compound & system & functional & mean distance from H to 2 Al neighbours (for the defect's H) [Å] & net spin moment [μB] \\
\hline
2H-AlN & complex of a H interstitial and a Zr substitutional on Al, Cs-symmetric defect, net charge 0 & DFT-r2SCAN & 1.808 & 0 \\